| crystal | symmetry | case | functional | result |
|---|---|---|---|---|
| CuGa2S3I | P1 | - | r²SCAN | unit-cell parameter a 3.740 Å; length of lattice vector b 6.640 Å; unit cell dimension c 6.709 Å; theoretical density 4.491 g/cm³; mean nearest-neighbour (NN) spacing 2.325 Å; average distance from I to its 2 nearest neighbors 2.586 Å |
| V4Cr3Ir | P4/mmm | Hf-for-vanadium substitution, 1 in 16 | r²SCAN | unit-cell parameter a 4.163 Å; unit cell dimension c 5.897 Å; average bond length at the dopant site (14 nearest neighbors) 2.777 Å; relative change in volume per atom 1.935 % |
| Si4C3Ge | Pmm2 | - | r²SCAN | unit-cell parameter a 3.121 Å; length of lattice vector b 6.751 Å; unit cell dimension c 4.671 Å |
| ordered Si0.5Sn0.5 | C2 | - | r²SCAN | unit-cell parameter a 13.21 Å; length of lattice vector b 5.988 Å; unit cell dimension c 9.420 Å |
| Tl2GeS3 | P-1 | Bi substituting for Ge, 1 in 6 | r2SCAN+rVV10 | unit-cell parameter a 6.918 Å; length of lattice vector b 6.620 Å; unit cell dimension c 8.395 Å; average bond length at the dopant site (4 nearest neighbors) 2.638 Å; relative change in volume per atom 1.877 % |
| Au5In | P2/m | - | r²SCAN | unit-cell parameter a 4.156 Å; length of lattice vector b 4.145 Å; unit cell dimension c 6.614 Å |
| Ta4W3 | R-3m | Nb-for-Ta substitution (next to 5 Ta and 3 W), 1 in 16 | r²SCAN | unit-cell parameter a 4.570 Å; unit cell dimension c 19.64 Å; average bond length at the dopant site (8 nearest neighbors) 2.791 Å; relative change in volume per atom -0.006 % |
| ScVAu4 | P4/mmm | Zn-for-Au substitution (next to 5 Au, 4 Sc and 1 V), 1 in 16 | r²SCAN | unit-cell parameter a 3.475 Å; unit cell dimension c 8.612 Å; average bond length at the dopant site (10 nearest neighbors) 2.833 Å; relative change in volume per atom -0.645 % |